First-principles data

Within HSE06 on r²SCAN geometries, an O atom (bonded to 1 In, 1 Ga and 1 Zn; 2.48 Å from the defect) at interstitial H (charge -1; as H on metal; nearest metals Ga at 1.7 Å, Ga at 2.0 Å, Zn at 2.9 Å, Ga at 2.9 Å and Ga at 3.4 Å) in low-density amorphous structure of InGaZnO₄ at 5.53 grams per cubic centimetre (remark: such values missed their lab check; a learned potential made the glass; usually not the lowest form at this charge; includes a lasting rearrangement of the glass) is found to have a quadrupole coupling C_Q of ¹⁷O of 4.22 MHz.